DFT results

LDA gives copper zinc tin sulfide (space group I-42m, #121) (+3% uniaxial strain along [100]) a total energy per atom referenced to zero strain of 3.023 meV atom⁻¹ and a uniaxial tensile stress (negative in compression) of 1.765 GPa. WC predicts that beta-HgS (space group F-43m) (+2% biaxial strain in the (001) plane) has a total energy per atom referenced to zero strain of 2.726 meV atom⁻¹ and a half-trace of the in-plane stress tensor (compression negative) of 0.879 GPa. CHGNet 0.3.0 (machine-learned potential) predicts that ordered In0.5Ga0.5N (space group I-42d, #122) (-1% biaxial strain in the (001) plane) has a total energy per atom referenced to zero strain of 1.164 meV atom⁻¹ and a half-trace of the in-plane stress tensor (compression negative) of -1.276 GPa. LDA gives Ga3AlN3As (space group P3m1) (+3.6% shear strain between [1-100] and [11-20]) (remark: doubtful) a total energy per atom referenced to zero strain of 4.666 meV atom⁻¹. r2SCAN gives Sr2ScO3Cl (space group P4/nmm) (+3% uniaxial strain along [110]) a total energy per atom referenced to zero strain of 7.491 meV atom⁻¹ and a uniaxial tensile stress (negative in compression) of 4.717 GPa. rVV10 gives HfSe6SnZr (space group P312, #149) (-1% biaxial strain in the (0001) plane) a total energy per atom referenced to zero strain of 1.879 meV atom⁻¹ and a half-trace of the in-plane stress tensor (compression negative) of -1.150 GPa. rVV10 predicts that V2O5 (space group P-1) (+2% uniaxial strain along [100], other dimensions held) has a total energy per atom referenced to zero strain of 0.633 meV atom⁻¹ and a uniaxial tensile stress (negative in compression) of 0.728 GPa. mBEEF gives ordered Sr0.75Ca0.25O (space group Pm-3m, #221) (+0.5% uniaxial strain along [001]) a total energy per atom referenced to zero strain of 0.206 meV atom⁻¹ and a uniaxial tensile stress (negative in compression) of 0.778 GPa. r2SCAN+D3(BJ)-ATM gives AlInO6W (space group P-31c, #163) (+3% biaxial strain in the (0001) plane) a total energy per atom referenced to zero strain of 23.41 meV atom⁻¹ and a half-trace of the in-plane stress tensor (compression negative) of 11.18 GPa. PBEsol gives BeCd2Te3 (space group P3m1, #156) (+2.4% biaxial strain in the (0001) plane, other dimensions held) a total energy per atom referenced to zero strain of 9.903 meV atom⁻¹ and a half-trace of the in-plane stress tensor (compression negative) of 2.102 GPa. PBEsol gives BrCs3F2 (space group P-3m1, #164) (-3% biaxial strain in the (10-10) plane) a total energy per atom referenced to zero strain of 5.097 meV atom⁻¹ and a half-trace of the in-plane stress tensor (compression negative) of -0.873 GPa. r2SCAN+D3(BJ)-ATM predicts that Ca2In2S5 (space group P-3m1, #164) (+0.8% biaxial strain in the (0001) plane) has a total energy per atom referenced to zero strain of 0.981 meV atom⁻¹ and a half-trace of the in-plane stress tensor (compression negative) of 0.776 GPa. r2SCAN gives L12 Pd3Sn (space group Pm-3m, #221) (+1.5% biaxial strain in the (111) plane) a total energy per atom referenced to zero strain of 5.686 meV atom⁻¹ and a half-trace of the in-plane stress tensor (compression negative) of 3.644 GPa. SevenNet-l3i5 (machine-learned potential) predicts that Cu2Ga2Se3Te (space group C2) (+2.4% shear strain between [100] and [010]) has a total energy per atom referenced to zero strain of 1.319 meV atom⁻¹ and a shear component of the stress tensor of 0.737 GPa. PBEsol gives 2H delafossite silver aluminum oxide (+2% biaxial strain in the (0001) plane, other dimensions held) a total energy per atom referenced to zero strain of 9.481 meV atom⁻¹ and a half-trace of the in-plane stress tensor (compression negative) of 7.015 GPa. r2SCAN predicts that S2TeZn3 (space group I-4m2, #119) (-0.5% uniaxial strain along [001]) has a total energy per atom referenced to zero strain of 0.094 meV atom⁻¹ and a uniaxial tensile stress (negative in compression) of -0.238 GPa. PBEsol+D3(BJ) gives zinc-blende magnesium selenide (+2.4% biaxial strain in the (111) plane, other dimensions held) a total energy per atom referenced to zero strain of 10.07 meV atom⁻¹ and a half-trace of the in-plane stress tensor (compression negative) of 2.575 GPa. rigid-ion Morse (force field) predicts that Ba2O6TiZr (space group Fm-3m, #225) (+1.5% uniaxial strain along [111]) has a total energy per atom referenced to zero strain of 2.474 meV atom⁻¹ and a uniaxial tensile stress (negative in compression) of 3.852 GPa. PBEsol predicts that AuClCs2 (space group Cmcm, #63) (+1.2% biaxial strain in the (001) plane) has a total energy per atom referenced to zero strain of 0.823 meV atom⁻¹ and a half-trace of the in-plane stress tensor (compression negative) of 0.271 GPa. r2SCAN gives LiInSSe (space group I212121) (+3% uniaxial strain along [100]) a total energy per atom referenced to zero strain of 1.756 meV atom⁻¹ and a uniaxial tensile stress (negative in compression) of 0.797 GPa. r2SCAN gives 15R-silicon carbide (space group R3m, #160) (+1.6% uniaxial strain along [11-20]) a total energy per atom referenced to zero strain of 3.983 meV atom⁻¹ and a uniaxial tensile stress (negative in compression) of 7.638 GPa. mBEEF gives Cl6CsSnY (space group P312, #149) (-1.5% biaxial strain in the (0001) plane) a total energy per atom referenced to zero strain of 1.846 meV atom⁻¹ and a half-trace of the in-plane stress tensor (compression negative) of -0.463 GPa. PET-OMat-S (machine-learned potential) gives HfIr3 (space group Pm-3m, #221) (+1.5% shear strain between [001] and [110]) a total energy per atom referenced to zero strain of 2.205 meV atom⁻¹ and a shear component of the stress tensor of 3.014 GPa. r2SCAN gives beta-Ga2O3 (space group C2/m) (+2.4% biaxial strain in the (100) plane) a total energy per atom referenced to zero strain of 9.239 meV atom⁻¹ and a half-trace of the in-plane stress tensor (compression negative) of 5.775 GPa.